ordered In0.25Al0.75Sb0.25As0.75 [P3m1, no. 156]
functional: GGA-PBEsol
elastic constant C13: 32.28 GPa
elastic constant C33: 128.5 GPa
elastic constant C44: 24.97 GPa
Poisson's ratio (Hill average): 0.284
Vickers hardness (empirical estimate): 4.725 GPa
longitudinal speed of sound in a polycrystal: 4.867 km/s

La2FeIr4Sn3 [P-4m2, no. 115], in the La2FeIr4Ge3 lattice
functional: GGA-PBEsol
elastic constant C13: 240.4 GPa
elastic constant C33: 343.5 GPa
elastic constant C44: 44.82 GPa
largest spin moment on one atom: 2.414 μB
Poisson's ratio (Hill average): 0.415
longitudinal speed of sound in a polycrystal: 4.815 km/s

SnCdS2 [P-3m1], on the lattice of SnHgS2
functional: GGA-PBEsol
elastic constant C13: 6.43 GPa
elastic constant C33: 12.30 GPa
elastic constant C44: 0.71 GPa
Poisson's ratio (Hill average): 0.335

VPdS2 [P-6m2]
functional: r²SCAN
elastic constant C13: 66.65 GPa
elastic constant C33: 456.7 GPa
elastic constant C44: 31.81 GPa
Poisson's ratio (Hill average): 0.296
longitudinal speed of sound in a polycrystal: 5.769 km/s
transverse speed of sound in a polycrystal: 3.105 km/s

Fe5Pt4Ni [P4/mmm, no. 123]
functional: GGA-PBEsol
elastic constant C13: 163.3 GPa
elastic constant C33: 331.0 GPa
elastic constant C44: 128.2 GPa
largest spin moment on one atom: 2.878 μB
Poisson's ratio (Hill average): 0.293
longitudinal speed of sound in a polycrystal: 5.112 km/s

RbMgAs [P4/nmm]
functional: PBEsol+D3(BJ)
elastic constant C13: 19.50 GPa
elastic constant C33: 50.94 GPa
elastic constant C44: 9.30 GPa
Poisson's ratio (Hill average): 0.272
longitudinal speed of sound in a polycrystal: 3.852 km/s
transverse speed of sound in a polycrystal: 2.155 km/s

MgS [R3m, no. 160]
functional: GGA-PBEsol
elastic constant C13: 41.89 GPa
elastic constant C33: 84.30 GPa
elastic constant C44: 16.83 GPa
Poisson's ratio (Hill average): 0.359
longitudinal speed of sound in a polycrystal: 6.275 km/s
transverse speed of sound in a polycrystal: 2.946 km/s

Y3MnO [P4/mbm, no. 127]
functional: GGA-PBEsol
elastic constant C13: 49.00 GPa
elastic constant C33: 125.2 GPa
elastic constant C44: 49.27 GPa
largest spin moment on one atom: 3.452 μB
Poisson's ratio (Hill average): 0.254
longitudinal speed of sound in a polycrystal: 4.968 km/s

MgHgS2 [P3m1]
functional: GGA-PBEsol
elastic constant C13: 42.37 GPa
elastic constant C33: 88.24 GPa
elastic constant C44: 13.69 GPa
Poisson's ratio (Hill average): 0.374
longitudinal speed of sound in a polycrystal: 3.992 km/s
transverse speed of sound in a polycrystal: 1.792 km/s

TiCo4Ge3 [I4/mmm, no. 139]
functional: GGA-PBEsol
elastic constant C13: 163.1 GPa
elastic constant C33: 218.5 GPa
elastic constant C44: 41.41 GPa
largest spin moment on one atom: 0.695 μB
Poisson's ratio (Hill average): 0.420
longitudinal speed of sound in a polycrystal: 5.050 km/s

LiGe2 [R-3m]
functional: r²SCAN
elastic constant C13: 4.90 GPa
elastic constant C33: 53.69 GPa
elastic constant C44: 17.90 GPa
Poisson's ratio (Hill average): 0.186
longitudinal speed of sound in a polycrystal: 4.213 km/s
transverse speed of sound in a polycrystal: 2.616 km/s

CsIrS2 [P63/mmc]
functional: GGA-PBEsol
elastic constant C13: 42.62 GPa
elastic constant C33: 98.30 GPa
elastic constant C44: 37.85 GPa
Poisson's ratio (Hill average): 0.260
longitudinal speed of sound in a polycrystal: 4.268 km/s
transverse speed of sound in a polycrystal: 2.429 km/s